Compound & Space group & System & Functional & Result \\
\hline
CaLi2I4 & C2/m & - & DFT (LDA) & electron effective mass m* 0.83 m_e \\
SnGeO3 & P2_1/c & 2D form, 1-layer slab & hybrid DFT (HSE06) & calculated energy band gap 3.39 eV \\